First-principles data

crystal  symmetry  method  reflectance (450 nm) [%]  reflectance (550 nm) [%]  reflectance (633 nm) [%]  reflectance (650 nm) [%]
Zr₃Pt₂CuAl₃  #189  DFT-r2SCAN  56  56  60  61
SrMg2Au4Al  R-3m  DFT-r2SCAN  72  64  63  63
LaAgSb₂  #129  r²SCAN+rVV10  48  43  44  44
DyGa₃  #221  DFT-r2SCAN  72  71  69  69
Au₂PdAl  #123  DFT-r2SCAN  49  49  50  51
PtCu₄  #87  DFT-r2SCAN  55  61  64  64
ZrRh₃Ga₂  #164  DFT-r2SCAN  42  45  47  47
Bi2AsS  R-3m  r²SCAN+rVV10  81  80  77  76
Cr2CoIr  I4/mmm  DFT-r2SCAN  58  62  58  58
Zr₉W₄Ni  #194  DFT-r2SCAN  55  57  59  61
YbH₂P₂O₇  #15  DFT-r2SCAN  8  10  8  8
Ag3Sb  Pmm2  DFT-r2SCAN  59  65  66  67